First-principles data

trigonal Cu2Al [P-3m1]; DFT (r2SCAN); CIE L*: 75; CIELAB a* (+ red, − green): -5; b* coordinate in CIELAB colour space: -7; chroma in the CIE L*a*b* colour space: 8
NbCoAl2 [P4/mmm]; DFT (r2SCAN); CIE L*: 76; CIELAB a* (+ red, − green): 1; b* coordinate in CIELAB colour space: 0.00; chroma in the CIE L*a*b* colour space: 1
monoclinic YZr5N4 [C2/m]; DFT (r2SCAN); CIE L*: 76; CIELAB a* (+ red, − green): -1; b* coordinate in CIELAB colour space: 8; chroma in the CIE L*a*b* colour space: 8
rhombohedral Ti3Ru4In [R-3m]; DFT (r2SCAN); CIE L*: 81; CIELAB a* (+ red, − green): 0.00; b* coordinate in CIELAB colour space: 0.00; chroma in the CIE L*a*b* colour space: 0.00
orthorhombic SrAu2As4 [Fddd]; r2SCAN+rVV10; CIE L*: 73; CIELAB a* (+ red, − green): -1; b* coordinate in CIELAB colour space: -2; chroma in the CIE L*a*b* colour space: 3
tetragonal Ba2RhPt3Bi4 [P-4m2]; r2SCAN+rVV10; CIE L*: 72; CIELAB a* (+ red, − green): 3; b* coordinate in CIELAB colour space: 6; chroma in the CIE L*a*b* colour space: 7
tetragonal CaRu4Ge6 [I-42m]; DFT (r2SCAN); CIE L*: 72; CIELAB a* (+ red, − green): 1; b* coordinate in CIELAB colour space: -2; chroma in the CIE L*a*b* colour space: 2
hexagonal Zr5Sn3Ge [P63/mcm]; DFT (r2SCAN); CIE L*: 75; CIELAB a* (+ red, − green): 3; b* coordinate in CIELAB colour space: 3; chroma in the CIE L*a*b* colour space: 4
LiNiCo2F8 [Cmmm]; r2SCAN+U; CIE L*: 28; CIELAB a* (+ red, − green): 2; b* coordinate in CIELAB colour space: -4; chroma in the CIE L*a*b* colour space: 4
hexagonal lanthanum aluminum germanide [P-6m2]; DFT (r2SCAN); CIE L*: 72; CIELAB a* (+ red, − green): 7; b* coordinate in CIELAB colour space: 4; chroma in the CIE L*a*b* colour space: 8
tetragonal Fe4Rh [I4/m]; DFT (r2SCAN); CIE L*: 79; CIELAB a* (+ red, − green): 1; b* coordinate in CIELAB colour space: 3; chroma in the CIE L*a*b* colour space: 3
ZrMo5 [C2/m]; DFT (r2SCAN); CIE L*: 82; CIELAB a* (+ red, − green): -1; b* coordinate in CIELAB colour space: 2; chroma in the CIE L*a*b* colour space: 2